Calculated properties

Formula  Symmetry  Case  Method  Result
MoTi  -  (001)-cut slab, film thickness ~10 Å, {211}-oriented with respect to the parent cubic axes, Hf in place of the outermost Ti  PBEsol  electronic DOS in a window of about ±0.2 eV centered on the Fermi energy 1.174 states/eV per atom
SeTeZr  P3m1, no. 156  -  r²SCAN  electronic DOS in a window of about ±0.2 eV centered on the Fermi energy 0.183 states/eV per atom; mean magnitude of the group velocity on the Fermi surface 3.981 10⁵ m/s